Task: estimate the rev-vdW-DF2 result for ordered PbS0.5Se0.5 (space group #99).
Answer: a 4.293 angstrom and unit-cell parameter c 6.072 angstrom

Q: What does PBE give for Ge at the P position (site 2 of 2) in Lu4P2S3 (space group #187) (1 in 6) (remark: doubtful)?
A: The total magnetic moment per cell is 0.407 μ_B and the largest local magnetic moment (spin contribution) is 0.043 μ_B.

Task: estimate the PBE result for GeSi5Ta3 (space group #5).
Answer: density of electronic states g(E) within roughly 0.2 eV on either side of the Fermi level 0.372 states/eV per atom

Task: estimate the LDA result for an isolated sheet of In3SSeTe (space group #8) (1 layer).
Answer: effective mass of electrons 0.18 mₑ

Task: estimate the r2SCAN result for a (110) slab of Al2IrRh (space group #123) (4.2 Å film).
Answer: average nearest-neighbor distance 2.552 angstrom, film thickness measured between the outermost atomic centers 2.109 angstrom and minimum interatomic distance 2.549 angstrom

Q: What does PBEsol give for MoSi6W2 (space group #21)?
A: The atomic volume is 13.3 Å³/atom.

Task: estimate the PBE result for CdMg3O4 (space group Amm2).
Answer: ω_max(Γ) of the simulation cell 577.3 cm-1

Q: What does RPBE give for BInP2 (space group #160)?
A: The atomic volume is 19.2 Å³/atom.

Q: What does LAK give for an isolated sheet of SSeW (space group #8) (2 layers) (remark: doubtful)?
A: The ionization potential (IP) is 5.26 eV.

Q: What does PBE give for a (010) slab of Ge2IrPt (space group #26) (18.8 Å film)?
A: The average nearest-neighbor distance is 2.474 angstrom, the film thickness measured between the outermost atomic centers is 17.37 angstrom and the minimum interatomic distance is 2.432 angstrom.

Task: estimate the vdW-DF-C09 result for an isolated sheet of MoO10SiV2 (space group #81) (1 layer).
Answer: formation energy per atom -2.24 eV per atom

Task: estimate the LDA result for a (010) slab of CHfK4S6 (space group #44) (5.7 Å film).
Answer: ionization potential (IP) 4.03 eV

Task: estimate the PBE result for a (0001) slab of GaInO3 (space group #148) (4.8 Å film).
Answer: γ_surf 1.09 J/m2

Task: estimate the PBE result for an isolated sheet of antimony(III) selenide.
Answer: a 4.035 angstrom, b-axis lattice constant 10.57 angstrom, average nearest-neighbor distance 2.696 angstrom, geometric thickness (center to center of the outermost atoms) 5.824 angstrom and ⟨dNN⟩ for Se 2.708 angstrom

Q: What does HSE06@PBE give for a (100) slab of MgNbO6Ta (space group #113) (4.7 Å film)?
A: The computed min. direct gap is 5.109 eV.

Task: estimate the Stillinger-Weber (force field) result for Cd4Hg4SSe4Te3 (space group #44).
Answer: atomic volume 29.6 Å³/atom